Formula  Symmetry  Functional  Remark  Calculated band gap [eV]
HfHg intermetallic  Imma, no. 74  r2SCAN  -  0.00
CsFeTiO4  Cm  r²SCAN+U  -  3.33
manganese selenide (Mn2Se3)  P-6m2, no. 187  r2SCAN  -  0.00
CaLaNS  Pnma, no. 62  HSE06  -  2.17
Rb2ScSbS4  R-3m, no. 166  HSE06  -  1.78
PTeO3F3  P2_1/c, no. 14  DD-r²SCANH with spin-orbit coupling  -  8.10
barium indium telluride (BaIn2Te4)  P4/nbm, no. 125  r2SCAN  -  1.26
Ca2TiGeO6  C2/m, no. 12  HSE06  -  4.54
barium cobalt oxide (Ba2Co2O5)  C2/c, no. 15  r²SCAN+U  -  1.99
silver tantalum telluride (Ag3TaTe4)  P-43m, no. 215  HSE06  -  1.90
sodium praseodymium titanium oxide (NaPrTiO4)  Pmc2_1, no. 26  HSE06  4f levels left out  4.31
Ba2SrBN3  P4/mmm  HSE06  -  1.77